First-principles data

Q: What does ωB97X-D3(BJ) give for the gas-phase ligand exchange MoF6 + SiH2Cl2 → MoHF5 + SiHCl2F?
A: The singlet TS entropy relative to isolated reactants (T = 298 K, p = 1 bar) is -168.9 J/(mol K) and the zero-point energy of the singlet transition state relative to the separated reactants is 7.6 kJ/mol.

Q: What does ωB97X-D3(BJ) give for the gas-phase addition of NH₃ to iridium mono(acetylacetonate) affording IrH(acac)(NH₂) (acac: acetylacetonate)?
A: The singlet TS entropy relative to isolated reactants (T = 298 K, p = 1 bar) is -140.8 J/(mol K) and the zero-point energy of the singlet transition state relative to the separated reactants is -4.3 kJ/mol.

Task: estimate the ωB97X-D3(BJ) result for TiI₄ + HCOOH → Ti(HCOO)I₃ + HI (gas-phase protonolysis).
Answer: singlet TS entropy relative to isolated reactants (T = 298 K, p = 1 bar) -150.2 J/(mol K) and zero-point energy of the singlet transition state relative to the separated reactants -12.3 kJ/mol

Q: What does ωB97X-D3(BJ) give for the gas-phase reaction HF + SiH3OSiOSiH3 → SiHF(OSiH3)2 (second reactant: a molecular model of a twofold Si, which is a silylene; surface modeled: silica)?
A: The singlet TS entropy relative to isolated reactants (T = 298 K, p = 1 bar) is -130.5 J/(mol K) and the zero-point energy of the singlet transition state relative to the separated reactants is -3.6 kJ/mol.

Task: estimate the ωB97X-D3(BJ) result for the gas-phase abstraction Ru(cymene)(chd) + H → Ru(cyclo[C(CH(CH3)2)CHCHC(CH2)CHCH])(chd) + H2 (chd: 1,3-cyclohexadiene, cymene: p-cymene).
Answer: ΔS‡(298 K, 1 bar) relative to separated reactants on the doublet surface -96.5 J/(mol K) and zero-point vibrational energy contribution to the enthalpy of activation from separated reactants along the doublet path -6.8 kJ/mol

Task: estimate the ωB97X-D3(BJ) result for the gas-phase oxidative addition Rh(C2H4)(acac) + H2O → RhH(C2H4)(acac)(OH) (acac: acetylacetonate).
Answer: singlet TS entropy relative to isolated reactants (T = 298 K, p = 1 bar) -155.4 J/(mol K) and zero-point energy of the singlet transition state relative to the separated reactants 1.5 kJ/mol

Task: estimate the ωB97X-D3(BJ) result for WOF₄ + N₂H₄ → WO(NH₂NH)F₃ + HF (gas-phase protonolysis).
Answer: singlet TS entropy relative to isolated reactants (T = 298 K, p = 1 bar) -177.5 J/(mol K) and zero-point energy of the singlet transition state relative to the separated reactants -1.8 kJ/mol

Q: What does ωB97X-D3(BJ) give for the gas-phase silylation SiH3N(CH3)2 + SiH4 → CH3N(CH3)SiH2SiH3 + H2?
A: The singlet TS entropy relative to isolated reactants (T = 298 K, p = 1 bar) is -151.7 J/(mol K) and the zero-point energy of the singlet transition state relative to the separated reactants is 3.2 kJ/mol.

Q: What does ωB97X-D3(BJ) give for the gas-phase reaction Hf(CH3)2Cp2 + SiF(OSiH3)3 → Hf(CH3)Cp2F + Si(CH3)(OSiH3)3 (second reactant: a molecular model of a fluoride; surface modeled: silica)?
A: The singlet TS entropy relative to isolated reactants (T = 298 K, p = 1 bar) is -226.5 J/(mol K) and the zero-point energy of the singlet transition state relative to the separated reactants is 9.5 kJ/mol.

Task: estimate the ωB97X-D3(BJ) result for the gas-phase protolysis MoF5 + HI → MoF4I + HF.
Answer: ΔS‡(298 K, 1 bar) relative to separated reactants on the doublet surface -153.1 J/(mol K) and zero-point vibrational energy contribution to the enthalpy of activation from separated reactants along the doublet path 1.3 kJ/mol

Q: What does ωB97X-D3(BJ) give for the gas-phase reaction MoOCl4 + cyclo[OSiH2OSiH2] → MoO(OSiH2OSiH2Cl)Cl3 (second reactant: a molecular model of a siloxane ring of two Si; surface modeled: silica)?
A: The singlet TS entropy relative to isolated reactants (T = 298 K, p = 1 bar) is -166.8 J/(mol K) and the zero-point energy of the singlet transition state relative to the separated reactants is 3.3 kJ/mol.

Q: What does ωB97X-D3(BJ) give for the gas-phase ligand exchange WH2Cp2 + SiH2Cl2 → WHCp2Cl + SiH3Cl?
A: The singlet TS entropy relative to isolated reactants (T = 298 K, p = 1 bar) is -159.5 J/(mol K) and the zero-point energy of the singlet transition state relative to the separated reactants is 2.4 kJ/mol.

Task: estimate the ωB97X-D3(BJ) result for the bimolecular metathesis of gaseous Si(CH₃)₃(N(CH₃)₂) and BH₃ to gaseous SiH(CH₃)₂(N(CH₃)₂) and BH₂CH₃.
Answer: singlet TS entropy relative to isolated reactants (T = 298 K, p = 1 bar) -176.1 J/(mol K) and zero-point energy of the singlet transition state relative to the separated reactants 18.3 kJ/mol

Task: estimate the ωB97X-D3(BJ) result for the gas-phase oxidative addition Rh(acac) + CH4 → RhH(acac)(CH3) (acac: acetylacetonate) (remark: a ground state's spin is unsure).
Answer: singlet TS entropy relative to isolated reactants (T = 298 K, p = 1 bar) -145.7 J/(mol K) and zero-point energy of the singlet transition state relative to the separated reactants -0.6 kJ/mol

Q: What does ωB97X-D3(BJ) give for the gas-phase ligand exchange MoH2Cp2 + BCl3 → MoHCp2Cl + BHCl2?
A: The singlet TS entropy relative to isolated reactants (T = 298 K, p = 1 bar) is -174.9 J/(mol K) and the zero-point energy of the singlet transition state relative to the separated reactants is 8.4 kJ/mol.

Task: estimate the ωB97X-D3(BJ) result for the gas-phase silylation reaction Al(CH₃)₃ + SiH₂Cl₂ → Al(SiHCl₂)(CH₃)₂ + CH₄.
Answer: singlet TS entropy relative to isolated reactants (T = 298 K, p = 1 bar) -160.7 J/(mol K) and zero-point energy of the singlet transition state relative to the separated reactants 1.8 kJ/mol

Q: What does ωB97X-D3(BJ) give for the gas-phase reaction Al(CH3)3 + cyclo[OSiH2OSiH2] → Al(OSiH2OSiH2CH3)(CH3)2 (second reactant: a molecular model of a siloxane ring of two Si; surface modeled: silica)?
A: The singlet TS entropy relative to isolated reactants (T = 298 K, p = 1 bar) is -175.7 J/(mol K) and the zero-point energy of the singlet transition state relative to the separated reactants is 9.6 kJ/mol.

Q: What does ωB97X-D3(BJ) give for the metathesis reaction RuCl₂(CO)₃ + Si₂H₆ → RuHCl(CO)₃ + SiH₃SiH₂Cl in the gas phase?
A: The singlet TS entropy relative to isolated reactants (T = 298 K, p = 1 bar) is -177.5 J/(mol K) and the zero-point energy of the singlet transition state relative to the separated reactants is 7.0 kJ/mol.

Task: estimate the ωB97X-D3(BJ) result for the gas-phase ligand exchange via proton transfer TaF₅ + (CH₃)₂NNH₂ → Ta(CH₃N(CH₃)NH)F₄ + HF.
Answer: singlet TS entropy relative to isolated reactants (T = 298 K, p = 1 bar) -184.8 J/(mol K) and zero-point energy of the singlet transition state relative to the separated reactants -4.5 kJ/mol

Task: estimate the ωB97X-D3(BJ) result for the gas-phase reaction Hf(CH3O)3Cp + HOSiH2OSiH2OH → Hf(OSiH2OSiH2OH)(CH3O)3 + CpH (second reactant: a molecular model of a pair of neighbouring silanols; surface modeled: silica) (remark: another of the model's groups binds in the highest saddle, which may lie too low).
Answer: singlet TS entropy relative to isolated reactants (T = 298 K, p = 1 bar) -222.3 J/(mol K) and zero-point energy of the singlet transition state relative to the separated reactants -7.3 kJ/mol

Task: estimate the ωB97X-D3(BJ) result for the gas-phase reaction MoOF4 + Si(NH2)4 → MoO(NHSi(NH2)3)F3 + HF (second reactant: a molecular model of an amino group; surface modeled: silicon nitride).
Answer: singlet TS entropy relative to isolated reactants (T = 298 K, p = 1 bar) -151.1 J/(mol K) and zero-point energy of the singlet transition state relative to the separated reactants -8.4 kJ/mol

Task: estimate the ωB97X-D3(BJ) result for the gas-phase protolysis BCl3 + HI → BCl2I + HCl.
Answer: singlet TS entropy relative to isolated reactants (T = 298 K, p = 1 bar) -133.4 J/(mol K) and zero-point energy of the singlet transition state relative to the separated reactants -3.6 kJ/mol

Task: estimate the ωB97X-D3(BJ) result for the metathesis reaction Ti(CH₃)Cl₃ + SiH₂Cl₂ → TiCl₄ + SiH₂ClCH₃ in the gas phase.
Answer: singlet TS entropy relative to isolated reactants (T = 298 K, p = 1 bar) -198.7 J/(mol K) and zero-point energy of the singlet transition state relative to the separated reactants 10.6 kJ/mol

Q: What does ωB97X-D3(BJ) give for the gas-phase reaction Mo(CO)5 + HOSiH2OSiH2OH → MoH(OSiH2OSiH2OH)(CO)5 (second reactant: a molecular model of a pair of neighbouring silanols; surface modeled: silica)?
A: The singlet TS entropy relative to isolated reactants (T = 298 K, p = 1 bar) is -179.6 J/(mol K) and the zero-point energy of the singlet transition state relative to the separated reactants is -11.5 kJ/mol.

Task: estimate the ωB97X-D3(BJ) result for the gas-phase reaction MoH2Cp2 + SiH3NHSiH3 → MoH(N(SiH3)2)Cp2 + H2 (second reactant: a molecular model of an imide bridge; surface modeled: silicon nitride).
Answer: singlet TS entropy relative to isolated reactants (T = 298 K, p = 1 bar) -180.5 J/(mol K) and zero-point energy of the singlet transition state relative to the separated reactants -8.2 kJ/mol

Task: estimate the ωB97X-D3(BJ) result for the oxidative addition RhCl(CO)₂(g) + N₂H₄(g) → Rh(NH₂)₂Cl(CO)₂(g) (remark: spin-contaminated).
Answer: singlet TS entropy relative to isolated reactants (T = 298 K, p = 1 bar) -174.8 J/(mol K) and zero-point energy of the singlet transition state relative to the separated reactants -3.8 kJ/mol

Q: What does ωB97X-D3(BJ) give for WOCl₄ + HI → WOCl₃I + HCl (gas-phase protonolysis)?
A: The singlet TS entropy relative to isolated reactants (T = 298 K, p = 1 bar) is -146.9 J/(mol K) and the zero-point energy of the singlet transition state relative to the separated reactants is -1.6 kJ/mol.

Q: What does ωB97X-D3(BJ) give for SiH₂Cl₂ + HI → SiHCl₂I + H₂ (gas-phase protonolysis)?
A: The singlet TS entropy relative to isolated reactants (T = 298 K, p = 1 bar) is -132.8 J/(mol K) and the zero-point energy of the singlet transition state relative to the separated reactants is 2.9 kJ/mol.

Q: What does ωB97X-D3(BJ) give for the gas-phase reaction RuO4 + HOSiH2OSiH2OH → RuO3(OSiH2OSiH2OH)(OH) (path: proton relay through the neighboring OH; second reactant: a molecular model of a pair of neighbouring silanols; surface modeled: silica)?
A: The singlet TS entropy relative to isolated reactants (T = 298 K, p = 1 bar) is -197.6 J/(mol K) and the zero-point energy of the singlet transition state relative to the separated reactants is -4.1 kJ/mol.

Task: estimate the ωB97X-D3(BJ) result for the gas-phase reaction CoCp(CO) + Si(NH2)(OSiH3)3 → CoH(NHSi(OSiH3)3)Cp(CO) (second reactant: a molecular model of an amino group on oxide; surface modeled: silicon oxynitride).
Answer: singlet TS entropy relative to isolated reactants (T = 298 K, p = 1 bar) -233.1 J/(mol K) and zero-point energy of the singlet transition state relative to the separated reactants -0.7 kJ/mol

Task: estimate the ωB97X-D3(BJ) result for the gas-phase addition reaction of MoO₂Cl₂ with NH₃ giving MoO(NH₂)(OH)Cl₂.
Answer: singlet TS entropy relative to isolated reactants (T = 298 K, p = 1 bar) -150.9 J/(mol K) and zero-point energy of the singlet transition state relative to the separated reactants -1.2 kJ/mol

Task: estimate the ωB97X-D3(BJ) result for the gas-phase reaction SiCl3(CH2CH2CH3) + Si(OH)(OSiH3)3 → Si(OSiH3)3(OSiCl2(CH2CH2CH3)) + HCl (second reactant: a molecular model of a lone silanol; surface modeled: silica).
Answer: singlet TS entropy relative to isolated reactants (T = 298 K, p = 1 bar) -237.5 J/(mol K) and zero-point energy of the singlet transition state relative to the separated reactants 2.7 kJ/mol